Simulation summary

OH-terminated amorphous SiO2 (4.1 OH nm⁻²), C atom (in a molecule with no bond to the surface; bonded to 2 H, O and C) of intact adsorbed BuOH, surface coverage 0.69 nm⁻² by r²SCAN ΔSCF on r²SCAN+rVV10 geometries (remark: not checked against measurements; one small patch, and a learned potential made the glass; the surface is metastable, as it has a lower form) → core-level C 1s binding-energy shift (relative to C bonded to 2 H, O and C in gaseous BuOH) -0.14 eV, initial-state part of the C 1s shift (relative to C bonded to 2 H, O and C in gaseous BuOH) 0.59 eV, final-state (screening) part of the C 1s shift (relative to C bonded to 2 H, O and C in gaseous BuOH) -0.73 eV
amorphous InGaZnO4, O atom (bonded to 2 Ga and 2 Zn; 3.48 Å from the defect) at an O vacancy (charge 0; the missing O was bonded to 2 In, 1 Ga and 1 Zn; nearest metals In at 1.9 Å, Zn at 2.0 Å, Ga at 2.0 Å, In at 2.1 Å and Zn at 3.3 Å) by r²SCAN (remark: not checked against measurements; a learned potential made the glass; with the core hole its sign may differ) → initial-state O 1s core-level shift (CLS) from the mean O binding energy in the defect-free film 0.01 eV, O 1s BE shift (initial state only, same atom, defective minus pristine) -0.24 eV
Sb-doped Rh(111) with 0.25 ML Sb substituted in the surface layer by GGA-PBEsol (remark: the added element's arrangement is assumed) → surface d-band centre of Rh, referenced to the Fermi energy -1.83 eV
α-phase Al2O3(0001) surface after hydroxylation, with an areal density of bridging OH of 15.3 nm⁻², reaction O-H* + ZrCp(NMe2)3 → O-Zr(C5H5)(NMe2)2* + HNMe2 (first ligand exchange), periodic surface cell, 1.37 nm² by ωB97M-V//r²SCAN+rVV10 (remark: not checked against measurements) → ΔE_ads before reaction (negative if bound) -1.15 eV, reaction energy ΔE, separated reactants → separated products -0.84 eV, reaction energy from separated reactants to separated products, best site found -1.54 eV, energy of the adsorbed products relative to the separated reactants, before desorption -0.47 eV
ionizing electron–W(NO) collision yielding NO⁺ + W + 2e in the gas phase by PBE0-D3(BJ)//ωB97X-D3(BJ) (remark: not checked against measurements; a ground state's spin is unsure) → thermodynamic threshold energy at 0 K 12.64 eV
dissociation of adsorbed SiH4 into adsorbed SiH3 and H on O-precovered Mo(110) (10.7 O atoms per nm²), cell cross-section 1.12 nm^2 by rev-vdW-DF2 (remark: the layer has a lower arrangement that the search missed) → Si-H bond length in the transition state (breaking bond) 1.98 Å, TS imaginary mode frequency with a frozen slab (absolute value) 145 cm-1, transition-state net Bader charge of the adsorbate -0.14 e, zero-point energy correction to the forward activation energy -0.04 eV
HF2⁻-induced Si–Si cleavage of Si(SiH3)2F-SiH3 in water (cluster model for Si), microsolvated by 3 extra waters, 1 mol/L etchant, associative route by ωB97M-V/C-PCM//B3LYP-D4 (remark: this method missed its lab check; the change with temperature is unreliable; B3LYP-D4 and ωB97M-V disagree, so the saddle may be misplaced) → per-bond log10 TST rate (rate in s⁻¹) for 1 M etchant at T = 80 °C 0.0
isolated neutral Si–Ti diatomic system, lowest electronic state found, relative to the separated-atom limit by scalar-relativistic PBE0 (remark: not checked against measurements) → pair interaction energy at an interatomic distance of 0.45 Å 921.9 eV, pair interaction energy at an interatomic distance of 0.5 Å 684.6 eV, pair interaction energy at an interatomic distance of 0.6 Å 408.6 eV, pair interaction energy at an interatomic distance of 0.7 Å 265.0 eV, pair interaction energy at an interatomic distance of 0.8 Å 175.6 eV, pair interaction energy at an interatomic distance of 0.9 Å 112.5 eV
GaAs, Ga vacancy, defects of charge -3 at 1 × 10²⁰ cm⁻³, no scattering by free electrons or holes by PBEsol (partly with r²SCAN force constants) + T-matrix and Boltzmann transport (remark: the same calculation in r2SCAN missed its lab check on dopants that give free carriers; the defect's scattering is probably a little low; the change in the bonds probably reaches beyond the atoms calculated; from a small supercell, whose images affect the defect strongly; a lower structure may have been missed; this charge state may not be the stable one) → κph at 300 K for a 20 nm phonon-boundary scattering length 4.06 W/(m K), κph at 300 K for a 100 nm phonon-boundary scattering length 6.64 W/(m K), κph at 300 K for a 1000 nm phonon-boundary scattering length 10.4 W/(m K)
hexagonal GaNiZr (space group #189) by r²SCAN + SOC (remark: not checked against measurements; the phonons aren't converged; the lattice has imaginary phonons at 295 K in one or more functionals) → resistivity–mean free path product for transport along a, constant-λ approximation 224 ×10⁻¹⁶ Ω m², ρλ along the c axis at constant λ 9.06 ×10⁻¹⁶ Ω m², directionally averaged resistivity–mean free path product, constant-λ approximation 25.1 ×10⁻¹⁶ Ω m²
H-terminated Si(110), reaction Si3H8(g) + H* → Si2H5* + SiH4(g) (exchange with a surface group; the molecule's Si atom gives one of its own H atoms to the leaving group, and takes the surface's) at a surface Si atom, periodic surface cell, 1.25 nm² by ωB97M-V//r²SCAN+rVV10 (remark: not checked against measurements) → Ea from the adsorbed state 1.73 eV, energy of the transition state above the separated reactants 1.31 eV, reverse barrier from the adsorbed products 1.80 eV, overall activation energy, largest rise from any state to a later one, with desorption included 1.73 eV
isolated HfO2(100) slab of 5 cation layers cleaved from the bulk polar orthorhombic Pmn21 phase, clean slab, indexed to a 3.4 × 5.1 × 3.8 Å bulk cell by one-shot HSE06 on r²SCAN+rVV10 orbitals and geometries (remark: not checked against measurements; the k-mesh can miss a band edge) → two-surface average ionization energy (IE) 6.23 eV, Eea averaged over the two sides 1.71 eV, calculated band gap (counting any surface states) 4.52 eV
gaseous Ti(NEtMe)2, name: bis(ethylmethylamido)titanium by B2GP-PLYP-D3(BJ)//ωB97X-D3(BJ) (remark: the singlet is spin-contaminated, so the true gap is probably about twice this) → electronic energy of the singlet state with respect to the triplet state 0.39 eV
GaN, cadmium substituting for gallium, charge state -1, free-carrier scattering neglected, directionally averaged by HSE06 (partly with r²SCAN force constants) + T-matrix and Boltzmann transport (remark: the same calculation in r2SCAN missed its lab check on dopants that give free carriers; the defect's scattering is probably a little low) → critical defect concentration for a 10% drop in κL at 300 K 6.6e+18 per cm³, critical defect concentration for a 50% drop in κL at 300 K 1.2e+20 per cm³
loss of one F atom from adsorbed SiF3CH3 to the Ru(0001) surface, leaving SiF2CH3* and F* by harmonic transition-state theory on optB88-vdW//rev-vdW-DF2 (remark: the same calculation in rev-vdW-DF2 missed its lab check on barriers; DFT didn't follow the whole path) → log10 k_fwd (s⁻¹) at 200 °C 6.2, log10 k_fwd (s⁻¹) at 300 °C 7.1, log10 k_fwd (s⁻¹) at 400 °C 7.7, log10 of the reverse rate constant in s⁻¹ at 300 °C, per site at unit coverages 10.4, log10 of the reaction probability per gas-surface collision at 300 °C -5.1
Mg replacing one Si atom at a depth of 3.5 Å in Ni-terminated δ-Ni2Si(100), unit cell with b < a < c by rev-vdW-DF2 → height h of Mg above the top atoms of the bare surface -3.63 Å, Mg offset from the lattice site 0.11 Å, shortest d(Mg–Ni) 2.41 Å, net Bader charge of Mg 1.49 e, largest atomic displacement in the host lattice 0.24 Å
F⁻-assisted reaction SiF3-OSiH3 + H2O (aq, Si-O cleavage, SiO2 cluster model), microsolvated by 3 extra waters, 1 mol/L etchant, associative route, not the most favorable path found by r²SCAN-D4/SMD//B3LYP-D4 (remark: this method missed its lab check; rough, as a constrained structure stands in for a saddle) → ΔG‡(25 °C, largest rise from reactants or any earlier minimum) 65.1 kJ/mol
a 5-atom Ni cluster on Ta(110), lowest flat-lying form by r²SCAN+rVV10 → shortest Ni-Ni distance in the cluster 2.67 Å, shortest bond length to surface Ta 2.41 Å, Q_Bader of the cluster -2.92 e, Σm_Hirshfeld over the cluster atoms (spin only) 0.0 μ_B, cluster–support adhesion energy, E_adh (gas-phase cluster fixed in the adsorbed geometry as reference, positive for binding) 19.43 eV
bare rutile SnO2(110), ordered monolayer of the thiol C4H10S (R-SH → RS* + H*, R = butyl, H* on a surface anion), areal density 4.66 nm⁻², 2-molecule supercell by BEEF-vdW on rev-vdW-DF2 geometries (remark: this kind of calculation missed its lab check; sensitive to the slab's thickness; such changes were mostly too negative; the slab's gap closes, so charge may pass between its sides) → ΔΦ (vacuum level shift, no band bending) -2.37 eV
Zn at the Σ5 (210)[001] symmetric tilt grain boundary in fcc Cu, substituting for Cu, 1.17 solute atoms per nm² by LAK + Landauer transport (remark: the same calculation in r2SCAN missed its lab check on pure metals' clean boundaries; may not be converged) → solute contribution to the specific grain boundary resistance -0.010 fΩ m², areal resistance 0.135 fΩ m², mean reflection coefficient for electrons 13.5 %, Landauer conductance per unit cross-sectional area 0.9986 ×10¹⁵ S/m²
gas-phase dissociative ionization e⁻ + ReMe3 → ReMe2 + CH3⁺ + 2 e⁻ by CCSD(T)//ωB97X-D3(BJ) (remark: not checked against measurements) → thermodynamic threshold energy at 0 K 12.35 eV
free-standing (011) slab of polar orthorhombic (Pca21) ZrO2 with 8 cation layers, polar direction c, strained +3% along both in-plane directions, compensating ions added per 40 Å² cell: 1 OH⁻ on the positive side, 1 H⁺ on the negative side by r²SCAN+rVV10 (remark: not checked against measurements) → separation of cation layers 1 and 2 (layer 1 at the face with positive polarization charge) 1.324 Å, separation of cation layers 2 and 3 (layer 1 at the face with positive polarization charge) 1.978 Å, separation of cation layers 3 and 4 (layer 1 at the face with positive polarization charge) 1.670 Å, separation of cation layers 4 and 5 (layer 1 at the face with positive polarization charge) 1.836 Å, separation of cation layers 5 and 6 (layer 1 at the face with positive polarization charge) 1.672 Å, separation of cation layers 6 and 7 (layer 1 at the face with positive polarization charge) 1.891 Å
the reaction W(OH)* → W* + OH* on W(110) by RPBE//rev-vdW-DF2 (remark: this method puts whole depositions too far uphill) → reaction energy E_rxn, non-interacting separate adsorbates 0.48 eV
metal–ferroelectric–metal stack (P4mm PbTiO3 (001) film, VN (001) electrodes, short-circuited), 17 cation planes thick, ending in TiO2, rock-salt VN strained to fit the film, abrupt single-domain model by r²SCAN+rVV10 (remark: not checked against measurements; the electrode is strained by up to 5.3%; carriers spilled into the film in r2SCAN+rVV10, so barriers and fields reflect a pinned band edge, not the interface) → out-of-plane polarization at the film center normalized to the bulk value 86 %
the gas-phase dissociative ionization e⁻ + CrMe2 → CrMe⁺ + CH3 + 2 e⁻ by B2GP-PLYP-D3(BJ)//ωB97X-D3(BJ) (remark: not checked against measurements) → thermodynamic threshold energy at 0 K 9.15 eV
AlN, pair made of an interstitial hydrogen atom and a nitrogen vacancy, q = -2 by r²SCAN (remark: such values missed their lab check, which had only other elements) → ΔEB(Al 2p) relative to the perfect crystal (initial state, mean of 2 atoms 1.4 Å from the defect centre) -0.93 eV, aluminum 2p initial-state core-level shift (CLS) in binding energy with respect to the pristine crystal, for the one atom with the lower value among 2 inequivalent types 2.5 Å from the center of the defect -1.32 eV, initial-state Al 2p core-level binding energy shift relative to the pristine crystal for an atom 2.5 Å from the defect center (higher value of 2 inequivalent site types at that distance) -1.19 eV, Al 2p initial-state CLS (binding-energy scale, perfect-crystal reference) of one atom at a distance of 2.6 Å from the defect centre -0.97 eV, Al 2p initial-state CLS (binding-energy scale, perfect-crystal reference) of one atom at a distance of 2.7 Å from the defect centre -0.90 eV, aluminum 2p initial-state core-level shift (CLS) in binding energy with respect to the pristine crystal, for the one atom with the lower value among 2 inequivalent types 3.5 Å from the center of the defect -0.94 eV
organosilicate glass (SiCOH) in porous form (methyl:Si = 2:3, cell formula Si27C18O45H54), reaction Si-CH3 + NH3 → Si-NH2 + CH4 of one molecule with one Si-CH3 bond, for a single bond of 1.84 Å chosen as representative, the attacked Si having 3 O and 1 C nearest neighbours and the leaving C having 3 H and 1 Si at 109°, 111° and 112° to the bond, before the molecule is introduced by r²SCAN+rVV10 (remark: the glass is a bond-switching model) → attacked-Si Bader charge 3.15 e, q_Bader(leaving C) -0.76 e
reaction CHC* → CH* + C* on Si-terminated HfSi(210) (axes b < c < a) by optB88-vdW//rev-vdW-DF2 (remark: the same calculation in rev-vdW-DF2 missed its lab check; the surface itself rearranges) → activation barrier relative to the adsorbed reactant 1.46 eV
oxygen vacancy near the interface of silicon (001) with SiO2, 0.0 Å into the Si from interface 1, total charge 0, reaction: Si-Si + H2 → Si-H + H-Si by HISS + transition-state theory with a kT/h prefactor (remark: one path at one site in one model; the products have a lower arrangement; not checked against measurements) → zero-point-corrected log10 of the reverse reaction rate in s⁻¹ at 125 °C -9.5, zero-point-corrected log10 of the reverse reaction rate in s⁻¹ at 400 °C -0.1
Gd_Hf at the 180° domain wall on (100) in polar orthorhombic Hf0.5Zr0.5O2 (space group Pca2_1), with the tetragonal pattern reversed and the polar layers in register, cations ordered in planes that alternate along c, charge -1, defect at (0, 0, 0) of the non-polar parent's cell, one defect per 51 Å² of wall, wall moving with oxygen crossing the cation plane by PBEsol on r²SCAN+rVV10 geometries (remark: not checked against measurements; uncorrected for its images' field, which can attract the wall) → Ea for the wall step through the defect, easier direction 0.014 eV, energy barrier for the DW to step through the point defect, hard direction of motion 0.188 eV, ΔE_barrier for the DW to pass the defect, overall, easier direction 0.304 eV, ΔE_barrier for the DW to pass the defect, overall, harder direction 0.309 eV
Al single atom on defective free-standing 1H-WSe2 monolayer with a four-atom vacancy (1 W + 3 neighbouring Se) cut from the upper side by rev-vdW-DF2 on r²SCAN+rVV10 geometries (remark: not checked against measurements; a trap on the path costs more to leave; from below, a trap on the path costs more to leave; leaving the opening costs more) → activation energy for passing through the sheet from above, starting from the landing site 0.10 eV, ΔE‡ for upward passage through the sheet, relative to the landing site on the lower face 0.89 eV
the reaction Ti(NH)Br2* + H* → Ti(NH)Br* + HBr* on N/Ti-terminated TiN(100) by rev-vdW-DF2 (remark: this method missed its lab check; freeing the products takes more than this barrier; only an estimate, as no saddle converged; a reactant or product has no intact minimum) → transition-state energy relative to the separately adsorbed reactants 2.31 eV